Calculated properties

When substitutional C on the Si site near the SiO2/4H-SiC(11-20) interface (layer: amorphous SiO2, distance from interface 2: 2.0 Å, bonded atoms: 1 C + 3 O) is calculated with HSE06 (remark: one site in one model; one charge is only metastable; includes a wider rearrangement of the stack; its depth differs with its charge; this method missed its lab check), the trap energy E_T − E_V for the +2/+1 transition, with E_V of 4H-SiC is -0.33 eV, the +2/+1 transition level below the CBM of 4H-SiC is 3.46 eV, the (+2/+1) charge transition level above the a-SiO2 VBM is 1.82 eV and the depth of the (+2/+1) defect level below the conduction band edge of amorphous SiO2 is 5.65 eV.